DD-PBE0 on HSE06 geometries predicts that Al on Y's site next to Ge on Y's site in cubic Y2O3 (Ia-3) (charge 0, spin 1/2, on the Y site with 6 O at a mean 2.28 Å and the Y site with 6 O at a mean 2.28 Å, about C1 symmetry, nucleus: Al with 4 O at 1.82 to 1.89 Å, part of the defect, 3.87 Å from the atom with the most spin) (remark: this charge is never the stable one; the isotropic part lacks core polarization) has an isotropic ²⁷Al HFCC of 0.05 MHz and a ²⁷Al anisotropic hyperfine constant b (A∥ = a + 2b) of -0.24 MHz.
G0W0@ωB97X-D3(BJ)//ωB97X-D3(BJ) gives gaseous Sc(OMe)3 (name: trimethoxoscandium) (remark: not checked against measurements) a binding energy of occupied level 7, counted from the highest, with levels of like energy grouped of 15.1 eV, a binding energy of occupied level 8, counted from the highest, with levels of like energy grouped of 21.5 eV, a binding energy of occupied level 9, counted from the highest, with levels of like energy grouped of 29.6 eV and a binding energy of occupied level 10, counted from the highest, with levels of like energy grouped of 38.5 eV.
LDA on r2SCAN+rVV10 geometries gives a shorted capacitor of polar (Pca21) Hf0.5Zr0.5O2 (111) between Rh(111) electrodes (6 cation planes thick, ordered alloy, fcc Rh strained to fit the film, abrupt single-domain model, polarization counted from cubic fluorite, with 1/2 O removed and 1/2 N added for each outermost cation at its top interface, polarized away from the top interface) (remark: not checked against measurements) a shift in the top-electrode electron injection barrier, referenced to the stoichiometric interface of -0.17 eV.
ωB97X-D3(BJ) gives MoI$_{4}$ + Zn(C$_{2}$H$_{5}$)$_{2}$ → Mo(C$_{2}$H$_{5}$)I$_{3}$ + Zn(C$_{2}$H$_{5}$)I (gas-phase ligand exchange) a ΔS$_{r}$(T = 298 K, P = 1 bar) of 9.5 J/(mol K) and a ΔZPVE from reactants to products of 0.2 kJ/mol.
ωB97M-V//ωB97X-D3(BJ) predicts that the gas-phase reaction GaH$_{2}$(CH$_{3}$) + H$_{2}$ → GaH$_{3}$ + CH$_{4}$ (remark: this method missed its lab check on activation energies) has an enthalpy barrier at 298 K with respect to the free reactants on the singlet potential energy surface of 132.6 kJ/mol.
optB88-vdW//rev-vdW-DF2 predicts that the loss of one Cl atom from adsorbed SiClN(CH$_{3}$)$_{2}$ to the Co/Si-terminated CoSi$_{2}$(110) surface, leaving SiN(CH$_{3}$)$_{2}$* and Cl* (remark: not checked against measurements) has a reaction energy for separately adsorbed reactants and products of -0.20 eV.
TASK predicts that C on O's site with added H near the interface of amorphous Al2O3 on β-Ga2O3(-201) (0.8 Å into the β-Ga2O3 from interface 1) (remark: one site in one model; a metastable level in HSE06; the passivant doesn't stay bonded at the defect; includes a wider rearrangement of the stack; an unsure charge correction; the same calculation in HSE06 missed its lab check) has an ε(+5/+4) above the β-Ga$_{2}$O$_{3}$ valence band maximum of 2.96 eV.
r2SCAN gives H interstitial near the Si(001) interface with Al$_{2}$O$_{3}$ (7.9 Å into the Si from interface 2, the lower (001) face of Si against Al2O3, bonded to 2 Si at charge +1, bonded to 1 Si at charge -1, Fermi level at the VBM of Si, against H2 molecules) (remark: one site in one model; not checked against measurements) an E$_{f}$ (q = 0) of 1.66 eV and an E$_{f}$ (q = -1) of 2.19 eV.
RPBE//r2SCAN+rVV10 predicts that the reaction O-H* + SiH3Cl → O-SiH3* + HCl (first ligand exchange) on hydroxylated monoclinic HfO2(-111), with 2.3 terminal OH and 2.3 bridging OH per nm² (1.31 nm² cell) (remark: r2SCAN+rVV10 missed its lab check on barriers; a higher saddle may lie on the way; a lower path may exist; other bonds change too) has an E$_{a}$ as the largest rise from a minimum to a saddle point of 1.03 eV, an energy of the transition state with respect to the infinitely separated reactants of 0.72 eV, a reverse energy barrier starting from an intermediate of 1.46 eV and an overall barrier for reaction and desorption, taken as the largest uphill energy difference from any earlier to any later state of 1.03 eV.
DD-RSH-CAM predicts that an Ag$_\text{Al}$ center in Al$_{7}$BN$_{8}$ (Cm, no. 8) (ordered-alloy cell, site 4b, N coordination number 4, mean interatomic distance to these N atoms 1.90 Å) has a d$_{NN}$(Ag–N) at q = +3 of 2.11 Å, an Ag dopant offset from the lattice site at q = +3 of 0.50 Å, a d$_{NN}$(Ag–N) at q = +2 of 2.10 Å, an Ag dopant offset from the lattice site at q = +2 of 0.31 Å, a d$_{NN}$(Ag–N) at q = 0 of 2.11 Å and an Ag dopant offset from the lattice site at q = 0 of 0.24 Å.
HSE06 predicts that a Hg$_\text{Si}$ center in alpha-quartz SiO$_{2}$ (P3$_{2}$21, no. 154) (charge +1, spin 3/2, about C1 symmetry, nucleus: Si with 4 O at 1.60 to 1.67 Å, 1.67 Å from the atom with the most spin) (remark: a lower, rearranged state exists; the ground state is unsure; the isotropic part lacks core polarization) has a Fermi-contact hyperfine coupling a for silicon-29 of 11.1 MHz and a ²⁹Si anisotropic hyperfine parameter b (with A∥ = a + 2b) of -0.33 MHz.
PBEsol on HSE06 geometries gives N on O's site next to Ta on Zr's site in monoclinic ZrO2 (P21/c) (charge +1, spin 1/2, on the O site with 3 Zr at a mean 2.09 Å, about C1 symmetry, nucleus: O with 3 Zr at 2.06 to 2.15 Å, 2.82 Å from the atom with the most spin) (remark: this charge is never the stable one) a ¹⁷O isotropic hyperfine coupling constant of -4.16 MHz, an anisotropic ¹⁷O hyperfine coupling constant b (A∥ = a + 2b) of -5.38 MHz, an electric quadrupole interaction constant eQV_zz/h of O-17 of 0.70 MHz and an atomic spin population (Voronoi partitioning) of 0.034 electrons.
HISS gives an O vacancy near the Al$_{2}$O$_{3}$/4H-SiC(0001) interface (a-Al$_{2}$O$_{3}$, 0.8 Å from interface 1 with the Si-terminated (0001) face of 4H-SiC) (remark: one site in one model; one charge is only metastable; includes a wider rearrangement of the stack; the same calculation in HSE06 missed its lab check) a thermodynamic transition level ε(0/-1) relative to the 4H-SiC valence band maximum of 4.95 eV.
rev-vdW-DF2 predicts that CFO on O-precovered Ru(0001) (9.8 O/nm²) (slab area 1.02 × 10⁻¹⁴ cm² per cell) has a q$_{ads}$ (Bader) of -0.43 e, a work function change upon adsorption, ΔΦ of 0.15 eV and a highest harmonic wavenumber of the adsorbate of 1341 1/cm.
r2SCAN predicts that tetragonal P42/nmc Hf$_{0.25}$Zr$_{0.75}$O$_{2}$ with Ti substituting 6.25% of the cations (fully relaxed, single Zr$_{23}$Hf$_{7}$Ti$_{2}$O$_{64}$ SQS) (remark: the same calculation in r2SCAN+rVV10 missed its lab check) has a relative energy with respect to the ferroelectric Pca2_1 phase of 30.0 meV per formula unit.
HSE06 predicts that a Mn$_\text{Ti}$ center in tetragonal SrTiO$_{3}$ (I4/mcm, no. 140) (Q = -1, S = 2, ~C1) (remark: some of the distortion may be the host's own) has a N↑ − N↓ summed over all Mn atoms of 3.69 electrons, a N↑ − N↓ summed over all O atoms of 0.22 electrons, a N↑ − N↓ summed over all Sr atoms of 0.00 electrons and a N↑ − N↓ summed over all Ti atoms of 0.09 electrons.